amorphous indium zinc oxide with an atomic In:Zn ratio of 1:1, H atom (of a hydroxyl; nearest O at 1.008 and 1.60 Å; its O has Zn at 2.04 Å (which has 4 O), In at 2.21 Å (6 O), In at 2.25 Å (6 O)) at interstitial H (charge +1; as a hydroxyl; nearest metals In at 2.3 Å, Zn at 2.5 Å, In at 2.6 Å, In at 2.6 Å and In at 2.9 Å)
functional: HSE06 on r²SCAN geometries
remark: such values missed their lab check, which had only other elements; a learned potential made the glass
²H quadrupolar coupling constant (C_Q): 0.177 MHz
asymmetry η$_{Q}$ of the quadrupole coupling tensor: 0.14